Calculated properties

antipolar orthorhombic (Pbca) Hf0.5Zr0.5O2 with Be on 3.12% of the cation sites and compensating vacancies on 1.56% of the O sites, clamped to the polar phase's (001) plane at +2% biaxial strain, in its own lowest orientation, one quasi-random Zr16Hf15BeO63 cell; r²SCAN+rVV10; effective coordination number of Be: 3.0; mean bond length of Be: 1.567 Å; effective coordination number of Hf: 6.7; mean bond length of Hf: 2.139 Å; effective coordination number of Zr: 6.7; mean bond length of Zr: 2.157 Å